Calculated properties

With binary-encounter-Bethe (BEB) theory on G0W0 levels//ωB97X-D3(BJ), we obtain for gaseous Mo(OH)3 (name: trihydroxomolybdenum) (remark: not checked against measurements) a total electron ionization (EI) cross-section maximum of 11.9 Å² and a position of the maximum in the electron ionisation cross-section of 84 eV.

Calculations on gaseous AlMe3(CO) (name: carbonyltrimethylaluminium) with binary-encounter-Bethe (BEB) theory on G0W0 levels//ωB97X-D3(BJ) (remark: this method missed its lab check) yield a total electron ionization (EI) cross-section maximum of 16.2 Å².

Calculations on gaseous PCl2(NiPr2) (name: dichloro(diisopropylamino)phosphine) with binary-encounter-Bethe (BEB) theory on Hartree-Fock orbitals with an ωB97M-V threshold (remark: this method missed its lab check) yield a total electron ionization (EI) cross-section maximum of 26.5 Å².

Calculations on gaseous disilazane with binary-encounter-Bethe (BEB) theory on G0W0 levels//ωB97X-D3(BJ) (remark: this method missed its lab check) yield a total electron ionization (EI) cross-section maximum of 11.2 Å².

With binary-encounter-Bethe (BEB) theory on G0W0 levels//ωB97X-D3(BJ), we obtain for gaseous Ge(vinyl)4 (name: tetravinylgermane) (remark: this method missed its lab check) a total electron ionization (EI) cross-section maximum of 24.9 Å².

With binary-encounter-Bethe (BEB) theory on G0W0 levels//ωB97X-D3(BJ), we obtain for gaseous SiF2(NHMe) (name: difluoro(methylamido)silicon) (remark: this method missed its lab check) a total electron ionization (EI) cross-section maximum of 10.2 Å².

Calculations on gaseous GeCl3(OiPr) (name: trichloro(isopropoxy)germane) with binary-encounter-Bethe (BEB) theory on G0W0 levels//ωB97X-D3(BJ) (remark: this method missed its lab check) yield a total electron ionization (EI) cross-section maximum of 22.8 Å².

With binary-encounter-Bethe (BEB) theory on Hartree-Fock orbitals with an ωB97M-V threshold, we obtain for gaseous BMe2(NH2) (name: aminodimethylborane) (remark: this method missed its lab check) a total electron ionization (EI) cross-section maximum of 10.2 Å².

With binary-encounter-Bethe (BEB) theory on G0W0 levels//ωB97X-D3(BJ), we obtain for gaseous TiEt (name: ethyltitanium) (remark: not checked against measurements) a total electron ionization (EI) cross-section maximum of 12.3 Å² and a position of the maximum in the electron ionisation cross-section of 64 eV.

Calculations on gaseous GaBr (name: gallium monobromide) with binary-encounter-Bethe (BEB) theory on G0W0 levels//ωB97X-D3(BJ) (remark: this method missed its lab check) yield a total electron ionization (EI) cross-section maximum of 8.03 Å².

Calculations on gaseous Rh(dmae)2 (name: bis(2-dimethylaminoethoxo)rhodium) with binary-encounter-Bethe (BEB) theory on G0W0 levels//ωB97X-D3(BJ) (remark: not checked against measurements) yield a total electron ionization (EI) cross-section maximum of 41.1 Å² and a position of the maximum in the electron ionisation cross-section of 75 eV.

Calculations on gaseous ZnEt(NH2) (name: amido(ethyl)zinc) with binary-encounter-Bethe (BEB) theory on G0W0 levels//ωB97X-D3(BJ) (remark: this method missed its lab check) yield a total electron ionization (EI) cross-section maximum of 11.9 Å².

With binary-encounter-Bethe (BEB) theory on G0W0 levels//ωB97X-D3(BJ), we obtain for gaseous Ru(C4H6)(CO)3 (name: (butadiene)tricarbonylruthenium) (remark: not checked against measurements) a total electron ionization (EI) cross-section maximum of 25.4 Å² and a position of the maximum in the electron ionisation cross-section of 80 eV.

With binary-encounter-Bethe (BEB) theory on Hartree-Fock orbitals with an ωB97M-V threshold, we obtain for gaseous Zn(OMe) (name: methoxozinc) (remark: this method missed its lab check) a total electron ionization (EI) cross-section maximum of 7.47 Å².

With binary-encounter-Bethe (BEB) theory on Hartree-Fock orbitals with an ωB97M-V threshold, we obtain for gaseous ZnI (name: zinc monoiodide) (remark: this method missed its lab check) a total electron ionization (EI) cross-section maximum of 8.64 Å².

Calculations on gaseous InMe2(vinyl) (name: dimethyl(vinyl)indium) with binary-encounter-Bethe (BEB) theory on Hartree-Fock orbitals with an ωB97M-V threshold (remark: this method missed its lab check) yield a total electron ionization (EI) cross-section maximum of 15.2 Å².

Calculations on gaseous ZrCl4(thf) (name: tetrachloro(tetrahydrofuran)zirconium) with binary-encounter-Bethe (BEB) theory on G0W0 levels//ωB97X-D3(BJ) (remark: not checked against measurements) yield a total electron ionization (EI) cross-section maximum of 30.1 Å² and a position of the maximum in the electron ionisation cross-section of 72 eV.

Calculations on gaseous SiCpMe (name: (cyclopentadienyl)(methyl)silicon) with binary-encounter-Bethe (BEB) theory on Hartree-Fock orbitals with an ωB97M-V threshold (remark: this method missed its lab check) yield a total electron ionization (EI) cross-section maximum of 17.7 Å².

With binary-encounter-Bethe (BEB) theory on Hartree-Fock orbitals with an ωB97M-V threshold, we obtain for gaseous Ge(NMe2) (name: (dimethylamido)germanium) (remark: this method missed its lab check) a total electron ionization (EI) cross-section maximum of 11.8 Å².

With binary-encounter-Bethe (BEB) theory on Hartree-Fock orbitals with an ωB97M-V threshold, we obtain for gaseous BF(NH3) (name: amminefluoroboron) (remark: this method missed its lab check) a total electron ionization (EI) cross-section maximum of 5.92 Å².

Calculations on gaseous ZnH(OEt) (name: ethoxohydridozinc) with binary-encounter-Bethe (BEB) theory on Hartree-Fock orbitals with an ωB97M-V threshold (remark: this method missed its lab check) yield a total electron ionization (EI) cross-section maximum of 9.99 Å².

Calculations on gaseous Ni(PH3) (name: (phosphine)nickel) with binary-encounter-Bethe (BEB) theory on Hartree-Fock orbitals with an ωB97M-V threshold (remark: not checked against measurements; its ionization threshold is unsure) yield a total electron ionization (EI) cross-section maximum of 9.86 Å².

With binary-encounter-Bethe (BEB) theory on Hartree-Fock orbitals with an ωB97M-V threshold, we obtain for gaseous SiCl2(PMe3) (name: dichloro(trimethylphosphine)silicon) (remark: this method missed its lab check) a total electron ionization (EI) cross-section maximum of 21.6 Å².

With binary-encounter-Bethe (BEB) theory on Hartree-Fock orbitals with an ωB97M-V threshold, we obtain for gaseous SbCl2(SMe) (name: dichloro(methanethiolato)antimony) (remark: this method missed its lab check) a total electron ionization (EI) cross-section maximum of 16.7 Å².